DFT results

Formula & Symmetry & Functional & Modulus of rigidity [GPa] & Elastic modulus (E) [GPa] \\
\hline
Co4CeB4 & P42/nmc & r²SCAN & 106 & 276 \\